Computed values

vanadium diselenide (P-3m1, trigonal)
functional: rev-vdW-DF2
remark: not the ground state; doubtful
electronic density of states near the Fermi level (within about 0.4 eV): 0.681 states/eV per atom

HfVRuNi (P4mm, tetragonal)
functional: r²SCAN
electronic density of states near the Fermi level (within about 0.4 eV): 0.963 states/eV per atom

RuCoCuGa (P4mm, tetragonal)
functional: r²SCAN
electronic density of states near the Fermi level (within about 0.4 eV): 0.795 states/eV per atom
spin polarisation in the vicinity of the Fermi level: -59.10 %
G_VRH: 77.46 GPa
polycrystalline Young's modulus (Hill): 205.1 GPa
elastic stiffness coefficient c11: 238.1 GPa
elastic stiffness coefficient c12: 179.2 GPa

MoCr5Al2 (P-4m2, tetragonal)
functional: TM
electronic density of states near the Fermi level (within about 0.4 eV): 0.656 states/eV per atom

FePdNi4 (P-3m1), 1 + 1 superlattice
functional: AM05
electronic density of states near the Fermi level (within about 0.4 eV): 1.319 states/eV per atom
spin polarisation in the vicinity of the Fermi level: -59.38 %
maximum atom-resolved spin moment: 2.587 μ_B

RuNi (P4/nmm)
functional: WC
electronic density of states near the Fermi level (within about 0.4 eV): 1.363 states/eV per atom

Ti2TaMoCu2 (P21/m), 2 + 2 superlattice
functional: HSE06
electronic density of states near the Fermi level (within about 0.4 eV): 0.561 states/eV per atom

Pt4CoNi (P4/nmm, tetragonal)
functional: LDA (VWN)
electronic density of states near the Fermi level (within about 0.4 eV): 1.311 states/eV per atom
spin polarisation in the vicinity of the Fermi level: -29.61 %
maximum atom-resolved spin moment: 1.943 μ_B

Ti2Co3Ir3 (R-3m, rhombohedral), SL with (m, n) = (2, 2)
functional: PBEsol
electronic density of states near the Fermi level (within about 0.4 eV): 1.085 states/eV per atom
spin polarisation in the vicinity of the Fermi level: -20.34 %
maximum atom-resolved spin moment: 0.631 μ_B

Ni2In3 (P-3m1, trigonal)
functional: r²SCAN
electronic density of states near the Fermi level (within about 0.4 eV): 0.324 states/eV per atom

TiMoCu (P4/nmm, tetragonal)
functional: rev-vdW-DF2
electronic density of states near the Fermi level (within about 0.4 eV): 0.595 states/eV per atom

epsilon-Cu3Sn (Pmmn, orthorhombic)
functional: r²SCAN
electronic density of states near the Fermi level (within about 0.4 eV): 0.256 states/eV per atom